Simulation summary

r²SCAN+rVV10 gives Li2BeBr4 (space group I-42m) a hole effective mass m_h* in the (001) plane of 3.4 mₑ and an effective hole mass along the crystallographic c axis of 6.8 mₑ.
DFT (r2SCAN) gives Bi(CO3)F (space group P-62m) a hole effective mass m_h* in the (001) plane of 40 mₑ and an effective hole mass along the crystallographic c axis of 1.3 mₑ.
r²SCAN+U gives Cr2Ti2O7 (space group C2/m) an effective hole mass parallel to b of 1.5 mₑ, an effective hole mass along a direction 4° from the a axis of 3.8 mₑ and a hole eff. mass (4° from ab-plane normal) of 25 mₑ.
r²SCAN+rVV10 gives C8H8ClNO6 (space group P-1) an effective hole mass along a direction 2° from the a axis of 2.1 mₑ and a hole effective mass at 5° from the b axis of 39 mₑ.
r²SCAN+rVV10 predicts that C14H23NOSi (space group P-1) has an effective hole mass along a direction 19° from the a axis of 1.6 mₑ and a hole mass m_h at 11 degrees from [110] of 2.4 mₑ.
r²SCAN+rVV10 gives SnGe2TeSe2 (space group Cmc21) an effective hole mass along the crystallographic c axis of 0.087 mₑ, an effective hole mass parallel to b of 0.11 mₑ and a m_h* (∥ a) of 2.3 mₑ.
r²SCAN+U gives Bi6FeTi4O18 (space group Fmm2) an effective hole mass along the crystallographic c axis of 8.3 mₑ and a m_h* (∥ a) of 30 mₑ.
r²SCAN+rVV10 predicts that CaMg2SbAs (space group P3m1) has a hole effective mass m_h* in the (001) plane of 0.46 mₑ and an effective hole mass along the crystallographic c axis of 0.91 mₑ.